Calculated properties

We ran DFT (PBEsol) on a two-dimensional structure of Ge2WCrTe6 (in-plane strain: +4.8%, biaxial) (remark: doubtful) and found that its DOS near E_F (about ±0.2 eV) is 0.399 states/eV per atom and its strain energy is 11.08 meV/atom.